Calculated properties

- AuNiLa₂Mg₄ (space group Amm2, orthorhombic), (110)-oriented surface, 9.7 Å thick: HSE06 mean density of states in a window of roughly ±0.2 eV centred on EF 0.572 states/eV per atom
- GaNiZr₄ (space group P4/mcc, tetragonal): r2SCAN+rVV10 heat of formation -0.4 eV/atom